Simulation summary

Boltzmann equation in the hybrid HSE06 predicts that Pt2FeSbO8 (space group Imm2) (remark: without scattering by spins) has a κph anisotropy ratio (max/min, 300 K, HSE06-BTE) of 1.58, a HSE06 Boltzmann-transport lattice thermal conductivity κl along the poorest-conducting direction at 300 K of 27.87 W m-1 K-1 and a directionally averaged HSE06 κL at 300 K of 35.1 W m-1 K-1.